| Compound | Symmetry | Theory | Volume per atom [Å³/atom] |
|---|---|---|---|
| SbZn3 | Pm-3m | PET-OMAD-S (machine-learned potential) | 18.0 |